| Compound | System | Functional | Remark | Result |
|---|---|---|---|---|
| the aqueous cleavage of the B-F bond of [B(OH)F2-F]⁻ by water | 3 further explicit waters, in pure water, dissociative path | LC-ωPBE-D3(BJ)/SMD//B3LYP-D4 | this method missed its lab check; no saddle was found, so a constrained structure stands in for it | Gibbs energy of the first transition state relative to the separated reactants (B-F breaks, 25 °C) 95.2 kJ/mol |
| H2O2-mediated Ge–O bond scission in the GeO2 model cluster GeF3-OGe(OH)3 in water without cleavage of the etchant's O–O bond | 3 additional explicit water molecules, 1 M etchant, associative mechanism | LC-ωPBE-D3(BJ)/SMD//B3LYP-D4 | this method missed its lab check; no saddle was found, so a constrained structure stands in for it; in ωB97M-V/SMD it lies below a neighboring minimum, so is no barrier from that side | Gibbs energy of the first transition state relative to the separated reactants (Ge-O forms, 25 °C) 29.0 kJ/mol |
| the aqueous cleavage of the Si-O bond of Si(OSiH3)2F-OSiH3 (a cluster model of SiO2) by OH⁻ | 3 further explicit waters, etchant at 1 mol/L, associative path | LC-ωPBE-D3(BJ)/SMD//B3LYP-D4 | this method missed its lab check; no saddle was found, so a constrained structure stands in for it | Gibbs energy of the first transition state relative to the separated reactants (Si-O forms, 25 °C) 46.0 kJ/mol |
| Si–Si bond cleavage by water in the Si cluster model SiH2F-SiH3 in the aqueous phase | pure water, 3 explicit water molecules added, via the associative pathway | r2SCAN-D4/SMD//B3LYP-D4 | this method missed its lab check; in ωB97M-V/SMD it lies below a neighboring minimum, so is no barrier from that side | Gibbs energy of the first transition state relative to the separated reactants (Si-O forms and 2 H transfers, 25 °C) 48.4 kJ/mol |
| aqueous cleavage of the Si-O bond of SiH-O at a corner of the cage Si4O6, whose other corners bear H (a cluster model of hydrogen silsesquioxane) by HF2⁻ | 3 additional explicit water molecules, 1 M etchant, associative mechanism | r2SCAN-D4/SMD//B3LYP-D4 | this method missed its lab check; no saddle was found, so a constrained structure stands in for it | Gibbs energy of the first transition state relative to the separated reactants (Si-F forms, 25 °C) 29.8 kJ/mol |
| acid hydrolysis of the Si–N bond in the silicon nitride cluster model Si(NHSiH3)2(NH2)-NH2 by H3O⁺ in aqueous solution | 3 additional explicit water molecules, 1 M etchant, associative mechanism | ωB97M-V/SMD//B3LYP-D4 | this method missed its lab check; the vibrations don't confirm a saddle | Gibbs energy of the first transition state relative to the separated reactants (Si-O forms, 25 °C) 5.1 kJ/mol |
| silicon oxidation by aqueous H2SO5 in the cluster approximation (Si-Si bond of Si(SiH3)F2-SiH3) | extra explicit H2O: 3, etchant: 1 M and preassociated, oxidation: multistep | r2SCAN-D4/SMD//B3LYP-D4 | this method missed its lab check; in ωB97M-V/SMD it lies below a neighboring minimum, so is no barrier from that side | Gibbs energy of the first transition state relative to the separated reactants (Si-O forms and H transfer, 25 °C) 47.7 kJ/mol |
| the aqueous cleavage of the Ge-H bond of GeH(GeH3)2-H (a cluster model of germanium) by OH⁻ | no further explicit waters, etchant at 1 mol/L, direct path with no adduct | LC-ωPBE-D3(BJ)/SMD//B3LYP-D4 | this method missed its lab check; no saddle was found, so a constrained structure stands in for it; with so few waters the separated reactants lie too high, so the etchant seems too reactive | Gibbs energy of the first transition state relative to the separated reactants (Ge-O forms and Ge-H breaks, 25 °C) 85.7 kJ/mol |
| F⁻ attack on a GeH2(SiH3)-OH cluster representing SiGe with Ge–O bond rupture in aqueous medium | 3 additional explicit water molecules, 1 M etchant, associative mechanism | PBE0-D3(BJ)/SMD//B3LYP-D4 | this method missed its lab check; no saddle was found, so a constrained structure stands in for it | Gibbs energy of the first transition state relative to the separated reactants (Ge-F forms, 25 °C) 45.8 kJ/mol; Gibbs energy of the third transition state relative to the separated reactants (Ge-O breaks, 25 °C) 82.3 kJ/mol |
| aq. HO2⁻ oxidation of Ge(SiH3)(OH)2-SiH3 (Ge-Si bond, cluster model for SiGe) | 1 M etchant, +3 explicit H2O, multi-step oxidation | DLPNO-CCSD(T)/CBS//B3LYP-D4 plus ωB97M-V/SMD solvation | this method missed its lab check; no saddle was found, so a constrained structure stands in for it | Gibbs energy of the first transition state relative to the separated reactants (Ge-O forms, 25 °C) 26.5 kJ/mol |
| wet-etch reaction in which HF in water breaks the Si-Si bond of silicon modeled as a Si(SiH3)2F-SiH3 cluster | 3 additional explicit water molecules, 1 M etchant, associative mechanism | PBE0-D3(BJ)/SMD//B3LYP-D4 | this method missed its lab check; in ωB97M-V/SMD it lies below a neighboring minimum, so is no barrier from that side | Gibbs energy of the first transition state relative to the separated reactants (Si-F forms and H transfer, 25 °C) 36.3 kJ/mol |
| the aqueous cleavage of the Ge-Ge bond of Ge(GeH3)3-GeH3 (a cluster model of germanium) by HF2⁻ | 3 further explicit waters, etchant at 1 mol/L, direct path with no adduct | ωB97M-V/C-PCM//B3LYP-D4 | this method missed its lab check; no saddle was found, so a constrained structure stands in for it | Gibbs energy of the first transition state relative to the separated reactants (Ge-F forms and Ge-Ge breaks, 25 °C) 182.8 kJ/mol |